Calculated properties

## Ba3Pd2Zn3 in Cmcm
DFT-PBEsol results
net magnetization: 0.0 μB per atom

## BCoPr in P4/nmm
r²SCAN+rVV10 results
remark: 4f moments left out; the magnetic order is undecided
net magnetization: 0.1 μB per atom

## Cd8Mg7PbSe8Te8 in P1
HSEsol results
net magnetization: 0.0 μB per atom

## Os3Te8 in R-3
DFT-r2SCAN results
net magnetization: 0.0 μB per atom

## lead metaniobate in C2/c
DFT-r2SCAN results
net magnetization: 0.0 μB per atom

## Cr7Cs24O28W in P1
DFT-HSE06 results
remark: the magnetic order is undecided
net magnetization: 0.0 μB per atom

## Ga3InTe4 in P63mc
r²SCAN+rVV10 results
net magnetization: 0.0 μB per atom

## Mn11Pd21 in P4/mmm
DFT-PBEsol results
net magnetization: 0.6 μB per atom

## Ga2Ni3O8Ti in R-3m
DFT-r2SCAN results
net magnetization: 0.0 μB per atom

## GaOZr3 in Pnma
r²SCAN+rVV10 results
net magnetization: 0.0 μB per atom

## BRu6U2 in Fm-3m
DFT-r2SCAN results
net magnetization: 0.0 μB per atom

## C8FeN32Si15 in P1
r²SCAN0 results
remark: the magnetic order is undecided
net magnetization: 0.1 μB per atom